[r2SCAN meta-GGA] V3Pd (Cmmm, #65): states at the Fermi level = 0.87 per eV per atom
[r2SCAN meta-GGA] Hf3NiPd2Ga3 (P-6, #174): states at the Fermi level = 0.20 per eV per atom
[r2SCAN meta-GGA] V2W3Cr (Cmmm, #65): states at the Fermi level = 0.46 per eV per atom
[r2SCAN meta-GGA] BaAgIn3 (I4mm): states at the Fermi level = 0.40 per eV per atom
[r2SCAN meta-GGA] ZrNbCu2Sn4 (P4mm, #99): states at the Fermi level = 0.24 per eV per atom
[r2SCAN meta-GGA] Mg4AgAu (C2/m, #12): states at the Fermi level = 0.27 per eV per atom
[r2SCAN meta-GGA] MgCo8 (I4/mmm, #139): states at the Fermi level = 0.60 per eV per atom
[r2SCAN meta-GGA] LaYNi3 (Cmcm, #63): states at the Fermi level = 0.83 per eV per atom